We ran DFT-LDA on NbTe (Fm-3m) and found that its volumetric mass density is 8.41 g/cm³ and its DOS at EF is 1.63 per eV per atom.